Simulation summary

fcc Cu(111) slab, film thickness 4.1 Å | LDA | average DOS within approximately ±0.2 eV of the Fermi level: 0.351 states/eV per atom
Zr2Si(100) slab (No. 140), film thickness 13.1 Å | PBEsol | average DOS within approximately ±0.2 eV of the Fermi level: 0.722 states/eV per atom